Calculated properties

HfSbTe4 [C2/m] / vdW-DF2 / density of states within about 0.2 eV of the Fermi energy 0.693 states/eV per atom
GaInLu₂C₂O₂ [P3m1] / SevenNet-0+D3(BJ) (machine-learned potential) / mean atomic volume 14.0 Å³/atom
MoTa₂O₈ [Cmm2], +6.75% shear strain between [010] and [001] / PET-OMat-S (machine-learned potential) (remark: doubtful: the cells may differ in a second way, such as a distortion that only some of them made, so their differences needn't come from the stated change) / energy relative to the unstrained structure 10.39 meV/atom
Sn₄NiPd [P4/mmm], +0.75% uniaxial strain along [001] / r²SCAN / a-axis length 4.464 angstrom / unit-cell edge length c 6.474 angstrom / ρ 8.239 g/cm³ / average distance from each atom to its closest neighbor 2.734 angstrom / minimum distance from Sn to its nearest neighbors 2.722 angstrom / largest Sn–ligand distance in the first coordination shell 3.357 angstrom
Mg₃BN₃ [P4/mmm], -0.75% biaxial strain in the (100) plane / PET-MAD-S 1.6 (machine-learned potential) / lowest q = 0 optical phonon frequency ν_opt (minus sign if imaginary) 153.8 cm^-1
Cu₆CoPt [P4/mmm], +0.8% biaxial strain in the (001) plane / DFT-LDA / magnetic moment per atom 0.17 Bohr magnetons per atom
Hg₄ZnMgS₂Se₄ [Cm], on the lattice of ZnCdHg4S2Se4 / HSE / theoretical direct band gap 0.971 eV
Ba₅As₂OTe [P4/mmm], on the lattice of Ba5Sb2OTe / HSE / theoretical direct band gap 1.188 eV / shear modulus (VRH average) 18.78 GPa / Young's modulus E in the Hill approximation 45.75 GPa / C11 61.66 GPa / C12 11.08 GPa / C13 13.79 GPa